First-principles data

amorphous indium-zinc oxide (1:3 In:Zn), O atom (bonded to 1 In and 2 Zn; 3.08 Å from the defect) at an O vacancy holding two H (charge 0; as two H on metals; the missing O was bonded to 4 Zn; nearest metals Zn at 1.7 Å, Zn at 2.0 Å, Zn at 2.5 Å, Zn at 3.1 Å and Zn at 3.4 Å) / r²SCAN (remark: such values missed their lab check; a learned potential made the glass; includes a lasting rearrangement of the glass) / quadrupole coupling C_Q of ¹⁷O 5.48 MHz / field-gradient asymmetry η 0.28
amorphous phase of In-Ga-Zn-O with 3:1:1 cation stoichiometry, O atom (bonded to 3 In; 2.64 Å from the defect) at interstitial H (charge -1; as H on metal; nearest metals Zn at 1.7 Å, In at 1.8 Å, Zn at 2.8 Å, Ga at 3.1 Å and In at 3.2 Å) / HSE06 on r2SCAN geometries (remark: such values missed their lab check; a learned potential made the glass; usually not the lowest form at this charge) / quadrupole coupling C_Q of ¹⁷O 5.91 MHz
TeZn (space group F-43m), H<sub>i</sub>, q = -1, without phonon-carrier scattering / HSE06 (partly with r2SCAN force constants) + T-matrix and Boltzmann transport (remark: the same calculation in r2SCAN missed its lab check on dopants that give free carriers; the defect's scattering is probably a little low; rough, as an atom is too loosely held to be harmonic) / lattice thermal conductivity at 300 K (1e17 defects/cm³) 17.8 W/(m K) / lattice thermal conductivity at 300 K (1e18 defects/cm³) 16.7 W/(m K) / lattice thermal conductivity at 300 K (1e19 defects/cm³) 13.1 W/(m K) / lattice thermal conductivity at 300 K (1e20 defects/cm³) 6.81 W/(m K) / lattice thermal conductivity at 300 K (1e21 defects/cm³) 2.30 W/(m K)
hexagonal GeO<sub>2</sub>, Si<sub>Ge</sub>-Y<sub>Ge</sub> pair, charge 0, spin 1/2, about C1 symmetry, nucleus: O with 1 Ge at 1.70 Å and 1 Y at 2.08 Å, 2.87 Å from the atom with the most spin / HSE (remark: a lower, rearranged state exists) / isotropic ¹⁷O hyperfine coupling a -9.80 MHz / axial ¹⁷O hyperfine coupling b (A∥ = a + 2b) -7.80 MHz / quadrupole coupling eQVzz/h of ¹⁷O -5.84 MHz / field-gradient asymmetry η 0.18 / net spin on the atom (in its Voronoi cell) 0.044 electrons / net s spin on the atom (in its PAW sphere) 0.002 electrons
Sb-doped GaN (P63mc, 6.25% of N sites substituted, 2.7×10²¹ cm⁻³), periodically repeated neutral dopants, lattice constants fixed at the undoped r2SCAN values, no SOC / HSE06 on r2SCAN geometries (remark: not checked against measurements; the valence band edge is ill-defined) / theoretical mean energy of the lowest impurity band in the gap (above the valence band edge) 0.23 eV / theoretical bottom of the lowest impurity band in the gap (above the valence band edge) -0.02 eV / theoretical top of the lowest impurity band in the gap (above the valence band edge) 0.63 eV / filling of the lowest impurity band in the gap 100 % / share on Sb of the lowest impurity band in the gap 39 % / share on Sb's neighbors of the lowest impurity band in the gap 26 %
[Hf(C<sub>4</sub>H<sub>4</sub>O<sub>4</sub>)(OH)<sub>2</sub>(H<sub>2</sub>O)<sub>2</sub>] species in an aqueous medium, octahedral, singlet, ligand bound by 2 carboxyl O; ligand, in any protonation state: succinate / B3LYP-D4/C-PCM with 12 explicit outer waters / mean bond length from Hf to the ligand's carboxyl O 2.111 Å / mean bond length from Hf to hydroxide 2.006 Å / mean bond length from Hf to water 2.226 Å / number of hydrogen bonds donated to the outer waters 6 / number of hydrogen bonds accepted from the outer waters 5
GaInO<sub>4</sub>Zn (space group P2/m), N<sub>O</sub>-Sn<sub>In</sub> pair, cation-ordered, In site with 6 O neighbours (mean 2.19 Å) and O site with 3 In + 1 Zn neighbours (mean 2.12 Å), moment 2 μB in charge state +2 and 1 μB in charge state +1, metastable configuration at charge +1 / HISS (remark: one charge is never the lowest (negative U); the pair isn't bound at some charges; from an extrapolated curve; such barriers missed their lab check, and real ones can be far lower) / classical capture barrier from the configuration-coordinate curves (electron capture at charge +2) 0.55 eV
reaction Ti(N(CH<sub>3</sub>)<sub>2</sub>)4(g) + 6 SiH<sub>2</sub>Cl<sub>2</sub>(g) → TiSi<sub>2</sub>(s) + 4 SiHCl<sub>3</sub>(g) + 4 CH<sub>3</sub>NCH<sub>2</sub>(g) + 6 H<sub>2</sub>(g) / RPBE//rev-vdW-DF2 (remark: this method missed its lab check, putting depositions too far uphill) / electronic reaction energy 3.96 eV / reaction free energy with each gas at 1 bar (200 °C) -0.91 eV / reaction free energy with each gas at 1 bar (300 °C) -1.76 eV / reaction free energy with each gas at 1 bar (400 °C) -2.62 eV
PbTiO<sub>3</sub> crystallized in a perovskite lattice, (111) film, 0% equibiaxial in-plane strain, Cm phase, pseudocubic axes labelled so that a ≤ b ≤ c / GGA-PBEsol (remark: not checked against measurements; the cell is polar, so this may be a frozen ferroelectric's response) / ionic polarization from formal charges 49.9 μC/cm²
subsurface interstitial S in stepped Ru(10-15), 1.0 S atoms/nm², lowest-energy site 2.15–4.3 Å below the surface / rev-vdW-DF2 (remark: a host atom moved far off its site; metastable, as a structure with a displaced host atom lies over 1 eV lower) / height of S above the clean surface's top atoms -4.66 Å / distance from S to the nearest Ru 2.12 Å / Bader charge of S -0.42 e
rutile SnO2 (space group P42/mnm), Cd on Sn's site, charge +1, spin 3/2, about C1 symmetry, nucleus: Sn with 6 O at 2.01 to 2.11 Å, 2.11 Å from the atom with the most spin, mean of 2 alike / HSE / net spin on the atom (in its Voronoi cell) -0.008 electrons / net s spin on the atom (in its PAW sphere) -0.006 electrons / net p spin on the atom (in its PAW sphere) -0.009 electrons / net f spin on the atom (in its PAW sphere) 0.002 electrons
aq. HO<sub>2</sub>⁻ oxidation of Ge(SiH<sub>3</sub>)F<sub>2</sub>-SiH<sub>3</sub> (Ge-Si bond, cluster model for SiGe), 3 additional explicit water molecules, 1 M etchant, stepwise oxidation / ωB97M-V/C-PCM//B3LYP-D4 (remark: this method missed its lab check; no saddle was found, so a constrained structure stands in for it) / Gibbs energy of the first transition state relative to the separated reactants (Ge-O forms, 25 °C) 7.2 kJ/mol / Gibbs energy of the third transition state relative to the separated reactants (Ge-Si breaks, 25 °C) -13.1 kJ/mol
HfO<sub>2</sub>(-111) (monoclinic, hydroxylated, 2.3 terminal OH nm⁻² + 2.3 bridging OH nm⁻²), C atom (bonded to 3 H and C; one of 3 alike) of intact adsorbed dicobalt hexacarbonyl tert-butylacetylene, surface concentration Γ = 0.76 nm⁻² / r2SCAN on r2SCAN+rVV10 geometries / Bader charge of C (ground state) 0.07 e / range of the initial-state C 1s shifts over the like atoms (highest less lowest) 0.09 eV
clean α-Al<sub>2</sub>O<sub>3</sub>(0001), ligand transfer O* + Hacnac → O-H* + acnac* (acnac = 4-iminopent-2-en-2-olate), which hands acnac to a top Al atom (originally bonded to 3 O), cell area 1.37 nm² / r2SCAN+rVV10 / O-Al distance at the transition state (a bond that the reaction forms) 1.84 Å / H-O distance at the transition state (a bond that the reaction forms) 1.30 Å / H-N distance at the transition state (a bond that the reaction breaks) 1.26 Å / lower bound on the transition state's imaginary frequency 961 cm-1
the first intermediate in the aqueous oxidation of the Si-As bond of SiH2(OH)-AsH2 (a cluster model of arsenic-doped silicon) by H2O2 with F⁻, 3 further explicit waters, etchant at 1 mol/L, its parts already together, multistep oxidation; at this point: adduct / ωB97M-V/SMD//B3LYP-D4 / Si-As Wiberg bond order (bond to the leaving group) 0.62 / intrinsic atomic orbital charge on the central Si 1.19 e / intrinsic atomic orbital charge on the leaving As -0.34 e / Si-F Wiberg bond order (new bond) 0.44
Si<sub>2</sub>N<sub>2</sub>O in the amorphous state, reaction Si-N + CH3OH → Si-OCH3 + H-N of one molecule with one Si-N bond, for one 1.72 Å bond between the attacked Si (bound to 1 O, 3 N) and the leaving N (bound to 3 Si, at 87° and 122° to the bond), selected for a low-energy transition state / r2SCAN+rVV10 (remark: this method missed its lab check on reaction energies; a learned potential made the glass; the attacked bond doesn't fully break) / reaction energy (from the free gas and the empty glass, negative if favourable) 0.19 eV